When a neutral Se-site vacancy (VSe) (site 3 of 3) in Pt₃TeS₂Se₃ (space group P3m1) (36 atoms per supercell, pure elements as reference) is calculated with r2SCAN (remark: doubtful: it includes the strain energy of another functional's geometry), the defect formation energy is 1.79 eV.

When ordered Sc₀.₄In₀.₆N (space group R3m) is calculated with optPBE-vdW, the electron band mass is 0.17 mₑ.

When a Cu substitutional on Pd (CuPd) in PdPtNi₂Ge₂ (space group P4mm) (1 out of 4) is calculated with TM (remark: doubtful: it includes the strain energy of another functional's geometry), the substitutional energy is 1.37 eV.

We ran AM05 on a Hf substitutional on Zr (HfZr) (11-fold site) in Zr₆AuBi₂ (space group P31m) (1 out of 18) (remark: doubtful: it includes the strain energy of another functional's geometry) and found that its substitutional energy is 0.38 eV.

When the (100) surface of Pb2FeTaO6 (space group I4/m) (8.4 Å film) is calculated with r2SCAN+rVV10 (remark: not the ground state), the CBM depth below vacuum is 4.73 eV.

When the (001) facet of ScCr₂Te₄ (space group C2/m) (d_slab = 18.4 Å) is calculated with HSE06, the highest spin magnetic moment among all atomic sites is 3.715 Bohr magnetons.

We ran HSE06 on a neutral Zr-site vacancy (VZr) in HfZrAu₂Ge₄ (space group P4mm) (32-atom supercell) and found that its near-Fermi-level density of states (DOS, window half-width ≈ 0.4 eV) is 0.354 states/eV per atom.

We ran HISS on the (112̄0) facet of BaCo₂F₆ (space group P3̄1m) (d_slab = 8.0 Å) and found that its highest spin magnetic moment among all atomic sites is 2.745 Bohr magnetons.